Formula; Space group; experimental value; Theory; Remark; Result
Ti2Nb2CoRu3; Fmmm; -; MACE-MPA-0 (machine-learned potential); -; "shear modulus (Hill average) 48.17 GPa; Young's modulus (Hill average) 133.9 GPa; highest zone-centre vibration of the computed cell 239.1 cm⁻¹"
hexagonal Mn2SbBi; No. 187; -; SevenNet-0 (machine-learned potential); -; "shear modulus (Hill average) 26.13 GPa; Young's modulus (Hill average) 66.71 GPa; elastic constant C11 76.23 GPa; elastic constant C12 40.55 GPa; elastic constant C13 30.00 GPa; elastic constant C33 94.87 GPa"
CoAgCuPd; P3m1; -; MACE-MPA-0 (machine-learned potential); -; "shear modulus (Hill average) 33.48 GPa; Young's modulus (Hill average) 90.71 GPa; elastic constant C11 147.6 GPa; elastic constant C12 79.78 GPa; elastic constant C13 76.36 GPa; elastic constant C33 179.7 GPa"
rhombohedral ordered MgSn0.75Si0.25N2; No. 160; -; PET-OMAD-S (machine-learned potential); -; "shear modulus (Hill average) 62.87 GPa; Young's modulus (Hill average) 162.1 GPa; elastic constant C11 240.1 GPa; elastic constant C12 91.20 GPa; elastic constant C13 62.97 GPa; elastic constant C33 240.1 GPa"
monoclinic ordered Cd0.5Zn0.25Hg0.25S0.25Se0.75; No. 6; -; Stillinger-Weber (force field); -; "shear modulus (Hill average) 29.54 GPa; Young's modulus (Hill average) 75.96 GPa; highest zone-centre vibration of the computed cell 409.7 cm⁻¹; energy of mixing from Cd2Hg2SSe3 and Cd2Zn2SSe3 in the Pm structure 0.820 meV/atom; Poisson's ratio (Hill average) 0.286; longitudinal speed of sound in a polycrystal 4.008 km/s"
Y2Sc6AlInN10; P1; -; PET-OMAD-S (machine-learned potential); -; "shear modulus (Hill average) 123.9 GPa; Young's modulus (Hill average) 303.1 GPa; highest zone-centre vibration of the computed cell 637.2 cm⁻¹; energy of mixing from YSc3InN5 and YSc3AlN5 in the Cm structure 4.838 meV/atom; Poisson's ratio (Hill average) 0.223; longitudinal speed of sound in a polycrystal 8.189 km/s"
monoclinic GaIn5Sb6; No. 6; -; DFT (PBEsol); -; "shear modulus (Hill average) 15.46 GPa; Young's modulus (Hill average) 41.49 GPa"
trigonal Al2Mo3Ti3C4; No. 156; -; MACE-MPA-0 (machine-learned potential); -; "shear modulus (Hill average) 103.0 GPa; Young's modulus (Hill average) 257.3 GPa; elastic constant C11 335.9 GPa; elastic constant C12 133.9 GPa; elastic constant C13 88.82 GPa; elastic constant C33 262.9 GPa"
cubic ordered TiCoSb0.75As0.25; No. 215; -; DFT (PBE); -; "shear modulus (Hill average) 78.14 GPa; Young's modulus (Hill average) 198.7 GPa; highest zone-centre vibration of the computed cell 287.1 cm⁻¹; energy of mixing from TiCoSb and TiCoAs in the F-43m structure 22.05 meV/atom; Poisson's ratio (Hill average) 0.272; longitudinal speed of sound in a polycrystal 5.846 km/s"
Al5PAs4; R3m; -; MACE-MPA-0 (machine-learned potential); -; "shear modulus (Hill average) 36.65 GPa; Young's modulus (Hill average) 96.42 GPa; elastic constant C11 144.4 GPa; elastic constant C12 62.77 GPa; elastic constant C13 53.74 GPa; elastic constant C33 153.8 GPa"
Pt; Fm-3m; shear modulus 60.9 GPa (fcc), Young's modulus 170 GPa (polycrystal, wire), C11 346 GPa (single crystal), C12 250.7 GPa (single crystal, 300 K), C44 76.5 GPa (fcc), Poisson's ratio 0.38 (fcc, commercial purity); DFT (LDA); -; "shear modulus (Hill average) 68.01 GPa; Young's modulus (Hill average) 190.2 GPa; elastic constant C11 372.3 GPa; elastic constant C12 281.3 GPa; elastic constant C44 89.11 GPa; Poisson's ratio (Hill average) 0.398"
tetragonal SnTiSrBaO6; No. 82; -; rigid-ion Morse (force field); doubtful; "shear modulus (Hill average) 90.58 GPa; Young's modulus (Hill average) 228.6 GPa; highest zone-centre vibration of the computed cell 832.5 cm⁻¹; Poisson's ratio (Hill average) 0.262; longitudinal speed of sound in a polycrystal 6.733 km/s; transverse speed of sound in a polycrystal 3.825 km/s"
monoclinic InGa3PBiSb2; No. 8; -; PET-OMAD-S (machine-learned potential); -; "shear modulus (Hill average) 22.85 GPa; Young's modulus (Hill average) 59.37 GPa; highest zone-centre vibration of the computed cell 294.5 cm⁻¹; energy of mixing from InGa3PSb3 and InGa3PBi3 in the R3m structure 3.777 meV/atom; Poisson's ratio (Hill average) 0.299; longitudinal speed of sound in a polycrystal 3.669 km/s"
monoclinic Ni5Co4Fe3; No. 6; -; EAM (force field); -; "shear modulus (Hill average) 61.99 GPa; Young's modulus (Hill average) 164.8 GPa; Poisson's ratio (Hill average) 0.329"
trigonal In3Ag5; No. 164; -; PET-OMat-S (machine-learned potential); -; "shear modulus (Hill average) 10.48 GPa; Young's modulus (Hill average) 29.62 GPa; elastic constant C11 80.05 GPa; elastic constant C12 50.53 GPa; elastic constant C13 43.98 GPa; elastic constant C33 76.17 GPa"
hexagonal Pd6SiGe2; No. 174; -; PET-OMAD-S (machine-learned potential); -; "shear modulus (Hill average) 45.23 GPa; Young's modulus (Hill average) 124.6 GPa; highest zone-centre vibration of the computed cell 322.3 cm⁻¹; energy of mixing from Pd2Ge and Pd2Si in the P-62m structure 8.146 meV/atom; Poisson's ratio (Hill average) 0.377; longitudinal speed of sound in a polycrystal 4.713 km/s"
rhombohedral ordered NaTa0.5Nb0.5O3; No. 146; -; MACE-MPA-0 (machine-learned potential); -; "shear modulus (Hill average) 57.65 GPa; Young's modulus (Hill average) 147.4 GPa; elastic constant C11 208.4 GPa; elastic constant C12 68.81 GPa; elastic constant C13 64.17 GPa; elastic constant C33 186.7 GPa"
tetragonal ordered Sn0.75Si0.25; No. 115; -; WC; -; "shear modulus (Hill average) 26.85 GPa; Young's modulus (Hill average) 68.07 GPa; energy of mixing from Si and Sn in the Fd-3m structure 104.1 meV/atom; Poisson's ratio (Hill average) 0.268; longitudinal speed of sound in a polycrystal 4.068 km/s; transverse speed of sound in a polycrystal 2.292 km/s"
orthorhombic Ag5Mg2; No. 71; -; SevenNet-0 (machine-learned potential); -; "shear modulus (Hill average) 19.09 GPa; Young's modulus (Hill average) 52.60 GPa; Poisson's ratio (Hill average) 0.378"
cubic AlB3P4; No. 215; -; GFN1-xTB (tight binding); -; "shear modulus (Hill average) 76.68 GPa; Young's modulus (Hill average) 190.7 GPa; elastic constant C11 207.2 GPa; elastic constant C12 82.33 GPa; elastic constant C44 87.97 GPa"
In2GaSb3; Pm; -; MACE-MPA-0 (machine-learned potential); -; "shear modulus (Hill average) 19.71 GPa; Young's modulus (Hill average) 51.37 GPa; Poisson's ratio (Hill average) 0.303; Vickers hardness (empirical estimate) 2.976 GPa; longitudinal speed of sound in a polycrystal 3.587 km/s; transverse speed of sound in a polycrystal 1.907 km/s"
rhombohedral ordered Cd0.2Zn0.8S; No. 160; -; Stillinger-Weber (force field); -; "shear modulus (Hill average) 29.29 GPa; Young's modulus (Hill average) 78.25 GPa; elastic constant C11 121.8 GPa; elastic constant C12 56.11 GPa; elastic constant C13 58.28 GPa; elastic constant C33 126.6 GPa"
CdMg3ZnTe5; Pm; -; PET-OMat-S (machine-learned potential); -; "shear modulus (Hill average) 13.41 GPa; Young's modulus (Hill average) 35.70 GPa; highest zone-centre vibration of the computed cell 269.9 cm⁻¹; energy of mixing from CdZn4Te5 and CdMg4Te5 in the Cm structure 6.352 meV/atom; Poisson's ratio (Hill average) 0.332; longitudinal speed of sound in a polycrystal 3.495 km/s"
Zr2TiN3; P2/m; -; PET-OMAD-S (machine-learned potential); -; "shear modulus (Hill average) 135.7 GPa; Young's modulus (Hill average) 343.6 GPa; Poisson's ratio (Hill average) 0.267"
monoclinic Al2GaB5N8; No. 6; -; PET-OMAD-S (machine-learned potential); -; "shear modulus (Hill average) 171.9 GPa; Young's modulus (Hill average) 426.1 GPa; Poisson's ratio (Hill average) 0.239; Vickers hardness (empirical estimate) 25.96 GPa; longitudinal speed of sound in a polycrystal 11.32 km/s; transverse speed of sound in a polycrystal 6.625 km/s"
Au3AgCu2Sn2; Pm; -; PET-OMAD-S (machine-learned potential); -; "shear modulus (Hill average) 19.96 GPa; Young's modulus (Hill average) 56.22 GPa; highest zone-centre vibration of the computed cell 171.2 cm⁻¹; Poisson's ratio (Hill average) 0.408; longitudinal speed of sound in a polycrystal 3.160 km/s; transverse speed of sound in a polycrystal 1.244 km/s"
monoclinic Pt3SnS3Se3Te2; No. 6; -; MACE-MPA-0 (machine-learned potential); doubtful: it relaxed to a cell whose proportions differ from the given one's by over 8%; "shear modulus (Hill average) 12.50 GPa; Young's modulus (Hill average) 32.61 GPa; highest zone-centre vibration of the computed cell 321.6 cm⁻¹; Poisson's ratio (Hill average) 0.304; longitudinal speed of sound in a polycrystal 2.518 km/s; transverse speed of sound in a polycrystal 1.335 km/s"
cesium tin(IV) iodide double perovskite; -; -; DFT (PBE); -; "shear modulus (Hill average) 3.41 GPa; Young's modulus (Hill average) 8.75 GPa; elastic constant C11 9.11 GPa; elastic constant C12 5.51 GPa; elastic constant C44 5.23 GPa; Poisson's ratio (Hill average) 0.283"
monoclinic PdPt4; No. 12; -; EAM (force field); -; "shear modulus (Hill average) 64.03 GPa; Young's modulus (Hill average) 178.6 GPa"
rhombohedral Al2InScO6; No. 146; -; SevenNet-l3i5+D3(BJ) (machine-learned potential); -; "shear modulus (Hill average) 95.84 GPa; Young's modulus (Hill average) 244.2 GPa; highest zone-centre vibration of the computed cell 692.1 cm⁻¹; energy of mixing from InAlO3 and ScAlO3 in the R3c structure 4.401 meV/atom; Poisson's ratio (Hill average) 0.274; longitudinal speed of sound in a polycrystal 7.765 km/s"
orthorhombic Zr6CN5; No. 65; -; MACE-MPA-0 (machine-learned potential); -; "shear modulus (Hill average) 146.9 GPa; Young's modulus (Hill average) 367.5 GPa; Poisson's ratio (Hill average) 0.251; longitudinal speed of sound in a polycrystal 7.912 km/s; transverse speed of sound in a polycrystal 4.562 km/s; elastic Debye temperature 652.6 K"
monoclinic ordered Al0.2In0.6Ga0.2P; No. 6; -; MACE-MPA-0+D3(BJ) (machine-learned potential); -; "shear modulus (Hill average) 35.01 GPa; Young's modulus (Hill average) 91.75 GPa; highest zone-centre vibration of the computed cell 428.4 cm⁻¹; energy of mixing from In4GaP5 and Al4GaP5 in the R3m structure 5.607 meV/atom"